[r²SCAN] Ca2BiO2(AsO4) (Cmc21), at 600 K: a-axis lattice thermal conductivity of a single 100 nm grain = 1.0 W/m·K, lattice thermal conductivity along the b axis within a single 100 nm grain = 0.72 W/m·K, c-axis κph within one 100 nm crystallite = 1.4 W/m·K
[r²SCAN] rhombohedral MgPdO3 (R3c), temp. 600 K: a-axis lattice thermal conductivity of a single 100 nm grain = 9.4 W/m·K, lattice thermal conductivity along the b axis within a single 100 nm grain = 9.4 W/m·K, c-axis κph within one 100 nm crystallite = 11 W/m·K
[r²SCAN] open-framework silicon (Si24) (Cmcm), temp. 300 K: a-axis lattice thermal conductivity of a single 100 nm grain = 33 W/m·K, lattice thermal conductivity along the b axis within a single 100 nm grain = 21 W/m·K, c-axis κph within one 100 nm crystallite = 9.6 W/m·K
[r²SCAN] monoclinic CuMg4O5 (C2/m), temp. 600 K: a-axis lattice thermal conductivity of a single 100 nm grain = 4.2 W/m·K, lattice thermal conductivity along the b axis within a single 100 nm grain = 5.8 W/m·K, c-axis κph within one 100 nm crystallite = 6.1 W/m·K
[r²SCAN] monoclinic Gd2OS2 (P21/c), temp. 300 K: a-axis lattice thermal conductivity of a single 100 nm grain = 2.1 W/m·K, lattice thermal conductivity along the b axis within a single 100 nm grain = 2.7 W/m·K, c-axis κph within one 100 nm crystallite = 2.4 W/m·K
[r²SCAN] monoclinic RhSbP (P21/c), temp. 600 K: a-axis lattice thermal conductivity of a single 100 nm grain = 6.1 W/m·K, lattice thermal conductivity along the b axis within a single 100 nm grain = 7.0 W/m·K, c-axis κph within one 100 nm crystallite = 6.3 W/m·K
[r²SCAN] SmVO4 (I41/a), at 600 K: a-axis lattice thermal conductivity of a single 100 nm grain = 3.1 W/m·K, lattice thermal conductivity along the b axis within a single 100 nm grain = 3.1 W/m·K, c-axis κph within one 100 nm crystallite = 2.5 W/m·K
[r²SCAN] orthorhombic BaAl4S7 (Pmn21), temp. 300 K: a-axis lattice thermal conductivity of a single 100 nm grain = 0.68 W/m·K, lattice thermal conductivity along the b axis within a single 100 nm grain = 1.0 W/m·K, c-axis κph within one 100 nm crystallite = 1.4 W/m·K